DFT results

Crystal	Space group	System	Functional	Remark	Pair association energy (negative favors association) [eV]
ordered Ta0.25Nb1.75C	Cm	middle impurity pair	MACE-MPA-0 (machine-learned potential)	doubtful: the cells may differ in a second way, such as a distortion that only some of them made, so their differences needn't come from the stated change	-0.042